Simulation summary

4H-carborundum, substitutional Zr on the C site (ZrC), 4H phase, Zr displaced from the quasi-cubic C site on relaxation, +1 charge state with 1 unpaired spin by DFT (r2SCAN) → closest Zr···C contact distance among C atoms adjacent to Zr or to its site before relaxation 2.34 angstrom, longitudinal spring constant between zirconium and its nearest carbon atom among the neighbors of its relaxed and initial positions 8.9 eV/Å², closest Zr···Si contact distance among Si atoms adjacent to Zr or to its site before relaxation 2.34 angstrom, longitudinal spring constant between zirconium and its nearest silicon atom among the neighbors of its relaxed and initial positions 13.9 eV/Å², distance r(Zr–Si) for the 2nd to 3rd nearest of the Si atoms adjacent to Zr or to its site before relaxation 2.37 angstrom, Zr–Si bond-stretching force constant k (2nd–3rd closest Si among the neighbours of Zr and of its original site) 15.6 eV/Å²